Calculated properties

Q: What does PBEsol give for tetragonal Hf4InPd5 [P4/mmm]?
A: The minimum optical phonon frequency ω_min at the Γ point (imaginary modes negative) is 33.11 cm⁻¹.